Compound & Case & Functional & Remark & Calculated mean energy of the minority-spin C p level in the gap (above the valence band edge) [eV] & Calculated bottom of the minority-spin C p level in the gap (above the valence band edge) [eV] & Calculated top of the minority-spin C p level in the gap (above the valence band edge) [eV] & Filling of the minority-spin C p level in the gap [%] & Share on C of the minority-spin C p level in the gap [%] \\
\hline
cubic BN (F-43m) doped with C on 1.56% of the N sites (1.3×10²¹ cm⁻³) & periodic array of neutral dopants, at the undoped r2SCAN lattice, site symmetry 3m, no spin-orbit coupling & HSE06 on r²SCAN geometries & not checked against measurements; another form is close in energy, and other methods may prefer it & 1.27 & 0.98 & 1.50 & 0.0 & 28 \\